DFT results

NaSr3AlSb2Se2 (P2/m, No. 10) by r2SCAN => bulk modulus K 39 GPa
ScSb4Te2 (R-3m, No. 166) by r²SCAN+D4 => calculated energy gap 0.00 eV
Pd5Pb3 (Pmma), (012) surface by r2SCAN => surface energy per unit area 0.86 J/m^2
LiMg4PdF12 (P21212, No. 18) by PBEsol => elastic shear modulus 37 GPa, Young's modulus 95 GPa
ScCo7Ga16 (C2/m, No. 12), isolated Sc solute atom by r2SCAN (remark: with the Sc on Ga) => solution energy E_sol of the solute -0.32 eV, dopant solution energy at the solubility limit 1.42 eV, impurity relaxation volume Ω_rel -0.5 Å3
YTiNb2S6 (P6322, No. 182) by r2SCAN => volume 20.2 Å³/atom
(1 1 1) ZrSi2 surface (Cmcm, No. 63) by r2SCAN => surface energy per unit area 1.54 J/m^2
Sc6Ge7Br14Cl18 (P1, No. 1) by r²SCAN+rVV10 => calculated energy gap 2.49 eV
(0001) BO surface (R-3m, No. 166) by r²SCAN+rVV10 => surface energy per unit area 0.12 J/m^2
Ca4WO7 (P21), (001) surface by r2SCAN (remark: on (001), next to Ca and O) => r2SCAN energy of H2 fragments coadsorbed on neighboring sites -0.74 eV
RhPdAuIn2 (Cmmm, No. 65) by r²SCAN+rVV10 => formation energy per atom -0.40 eV per atom
(2 1 0) CaRhGe3 surface (Pm-3n, No. 223) by PBEsol => surface energy per unit area 1.10 J/m^2
(0 1 1) CuHgAlTe3 surface (C222, No. 21) by r²SCAN+rVV10 => surface energy per unit area 0.43 J/m^2
Na2HgCl4 (Fd-3m, No. 227) by r²SCAN+rVV10 => elastic shear modulus 5 GPa, Young's modulus 15 GPa
(0 0 1) Ni2Pt4Si3 surface (I4/mmm, No. 139) by the study of adsorption in HSE06+D4 (starting from r²SCAN's structures) => hydrogen adsorption energy E_ads at the HSE06-D4 level -0.45 eV, sulfur adsorption energy E_ads at the HSE06-D4 level -0.64 eV, hydrogen adsorption energy minus sulfur adsorption energy using HSE06 with the D4 dispersion correction 0.19 eV
V3Tc2 (I4/mmm, No. 139) by r2SCAN => calculated density 8.58 g cm⁻³, ΔE vs. competing phases -4 meV per atom, E_coh per atom 5.73 eV per atom, DOS at EF 0.40 per eV per atom
(1 1 0) Ca2HgGa surface (Fm-3m, No. 225) by r2SCAN (remark: on (110), N next to Ca, H to Ca and Ga) => dissociative adsorption barrier of gas-phase NH3 (r2SCAN) 0.15 eV, r2SCAN E_act for NH3_ads dissociation 0.93 eV, DFT-r2SCAN transition-state energy for bond cleavage in NH3 0.15 eV
Sr2IrSi (Amm2) by r²SCAN+rVV10 => bulk modulus K 51 GPa
ordered ZnGa0.75Al1.25O4 (R32, No. 155) by HSE06 (remark: without LO-TO splitting) => ω_max(Γ) 766 cm⁻¹
Zn3TeS2 (Cc) by HSE06 => calculated energy gap 2.50 eV
CaNi10Zn19 (P4/m) by r2SCAN => total magnetic moment per atom 0.00 μB per atom
(2 3 1) Pt4Zn surface (I4/m, No. 87) by r2SCAN => surface energy per unit area 1.65 J/m^2
(4 0 -3) LaTa2O6 surface (C2/m, No. 12) by r²SCAN+rVV10 => surface energy per unit area 1.11 J/m^2
TaNi6Be (Fm-3m, No. 225) by r2SCAN => bulk modulus K 222 GPa
Sn2(BF4)F3 (P213, No. 198) by r²SCAN+rVV10 => calculated energy gap 4.88 eV
BaAc6Sb4Te2Se (I4/mmm, No. 139) by r²SCAN+rVV10 => calculated density 7.26 g cm⁻³, ΔE vs. competing phases 31 meV per atom, E_coh per atom 4.87 eV per atom, DOS at EF 0.28 per eV per atom
Hf12N13 (P31m, No. 157) by r2SCAN => total magnetic moment per atom 0.00 μB per atom
Cr4ZrN5 (R-3m, No. 166) by r2SCAN => calculated density 6.43 g cm⁻³, ΔE vs. competing phases 65 meV per atom, E_coh per atom 5.37 eV per atom, DOS at EF 0.13 per eV per atom
KBa3SbTe2 (Cc, No. 9) by r²SCAN+rVV10 => bulk modulus K 27 GPa
Bi2OS2 (Pnma, No. 62) by r²SCAN+D4 => elastic shear modulus 14 GPa, Young's modulus 37 GPa
Bi14O20(SO4) (Cm) by HSE06 => volume 17.1 Å³/atom
NiAl2TiO6 (R3), (10-17) surface by r²SCAN+U => surface energy per unit area 1.56 J/m^2